Calculated properties

Task: estimate the HSE06 hybrid DFT result for Ti3Mo2 in R-3m.
Answer: softest optical mode frequency at q = 0 (negative if unstable) 146.4 cm^-1

Task: estimate the DFT (PBEsol) result for ordered Sn0.5Ge3.5C in I-4m2 (+2% biaxial strain in the (100) plane, other dimensions held).
Answer: softest optical mode frequency at q = 0 (negative if unstable) 36.35 cm^-1

Q: What does rVV10 give for In2BiSbS2 in Cm?
A: The softest optical mode frequency at q = 0 (negative if unstable) is 40.49 cm^-1.

Q: What does PET-OMAD-S (machine-learned potential) give for ordered TiPtGe0.5Si0.5 in P-4m2?
A: The softest optical mode frequency at q = 0 (negative if unstable) is 105.0 cm^-1.

Q: What does HISS give for Ru2Si in Fm-3m?
A: The softest optical mode frequency at q = 0 (negative if unstable) is 184.2 cm^-1.

Task: estimate the HSE06 hybrid DFT result for γ''-NbNi3 (+1% uniaxial strain along [001]).
Answer: softest optical mode frequency at q = 0 (negative if unstable) 178.8 cm^-1

Q: What does DFT (PBEsol) give for Rb2NaAlF6 in P-3m1?
A: The softest optical mode frequency at q = 0 (negative if unstable) is 44.00 cm^-1, the average high-frequency dielectric constant is 1.886, the long-wavelength index of refraction (isotropic average) is 1.373 and the Δn (n_e − n_o) is -0.030.

Q: What does r2SCAN+D3(BJ) give for SbS in P-3m1 (+2.25% shear strain between [11-20] and [0001])?
A: The softest optical mode frequency at q = 0 (negative if unstable) is 12.68 cm^-1.

Task: estimate the MACE-MPA-0 (machine-learned potential) result for ScAu2Zn in P4/mmm.
Answer: softest optical mode frequency at q = 0 (negative if unstable) 60.32 cm^-1

Q: What does r2SCAN meta-GGA give for ordered Ge0.5Si0.5C in P-4m2 (at 4 GPa)?
A: The softest optical mode frequency at q = 0 (negative if unstable) is 298.6 cm^-1, the average lattice thermal conductivity at 300 K is 253.1 W/mK, the phonon thermal conductivity κ_ph in the plane normal to c at 300 K is 274.1 W/mK, the lattice thermal conductivity κ_L along c at 300 K is 211.0 W/mK and the orientation-averaged phonon thermal conductivity at 300 K for isotopically pure material is 400.0 W/mK.

Q: What does DFT (PBEsol) give for ZrTiNi2Cu2In2 in P-4m2?
A: The softest optical mode frequency at q = 0 (negative if unstable) is 45.72 cm^-1.

Task: estimate the PET-OMAD-S (machine-learned potential) result for ZnO (zinc(II) oxide) (-3% biaxial strain in the (10-10) plane, other dimensions held).
Answer: softest optical mode frequency at q = 0 (negative if unstable) 69.51 cm^-1

Task: estimate the DFT (PBEsol) result for ordered Si0.5Ge0.5 in C2/m (at 2 GPa).
Answer: softest optical mode frequency at q = 0 (negative if unstable) 69.70 cm^-1

Task: estimate the HSE06 hybrid DFT result for Sr2CN2ClBr in Cm.
Answer: softest optical mode frequency at q = 0 (negative if unstable) 79.62 cm^-1

Task: estimate the PET-OMat-S+D3(BJ) (machine-learned potential) result for ordered In0.5Al0.5P in P3m1 (at 2 GPa).
Answer: softest optical mode frequency at q = 0 (negative if unstable) 65.47 cm^-1, average lattice thermal conductivity at 300 K 32.13 W/mK, phonon thermal conductivity κ_ph in the plane normal to c at 300 K 35.74 W/mK, lattice thermal conductivity κ_L along c at 300 K 24.90 W/mK and orientation-averaged phonon thermal conductivity at 300 K for isotopically pure material 32.22 W/mK

Task: estimate the r2SCAN meta-GGA result for L12 TiCo3 in Pm-3m (+1.2% biaxial strain in the (110) plane) (remark: doubtful).
Answer: softest optical mode frequency at q = 0 (negative if unstable) 173.0 cm^-1